electron-induced loss of a singly charged hydrogen cation from gas-phase HfHF3 leaving neutral HfF3 and 2 free electrons
functional: B2GP-PLYP-D3(BJ)//ωB97X-D3(BJ)
remark: not checked against measurements
reaction threshold energy from thermochemistry at 0 K: 16.90 eV

gas-phase DEA reaction CoHCl2 + e⁻ → CoCl2 + H⁻
functional: ωB97M-V//ωB97X-D3(BJ)
remark: not checked against measurements
reaction threshold energy from thermochemistry at 0 K: 0.32 eV

gas-phase DEA reaction e⁻ + NiBr → Ni + Br⁻
functional: CCSD(T)//ωB97X-D3(BJ)
remark: not checked against measurements
reaction threshold energy from thermochemistry at 0 K: 0.12 eV

fragmentation of gaseous TiCl2(NH2) into TiCl2 and NH2⁻ upon electron capture
functional: r2SCAN-D4//ωB97X-D3(BJ)
remark: not checked against measurements
reaction threshold energy from thermochemistry at 0 K: 3.39 eV

CoFCl⁻ formation by electron attachment to gas-phase CoFCl2 with loss of a neutral chlorine atom
functional: r2SCAN-D4//ωB97X-D3(BJ)
remark: not checked against measurements
reaction threshold energy from thermochemistry at 0 K: 0.34 eV

gas-phase dissociative ionization e⁻ + ZnH(OMe) → ZnH⁺ + OCH3 + 2 e⁻
functional: ωB97M-V//ωB97X-D3(BJ)
remark: not checked against measurements
reaction threshold energy from thermochemistry at 0 K: 11.46 eV

gas-phase dissociative ionization e⁻ + GeH(vinyl) → Ge(vinyl) + H⁺ + 2 e⁻
functional: CCSD(T)//ωB97X-D3(BJ)
remark: not checked against measurements
reaction threshold energy from thermochemistry at 0 K: 16.56 eV

electron-impact cracking of SnClI gas to SnI⁺ + Cl + 2e⁻
functional: B2GP-PLYP-D3(BJ)//ωB97X-D3(BJ)
remark: not checked against measurements
reaction threshold energy from thermochemistry at 0 K: 10.74 eV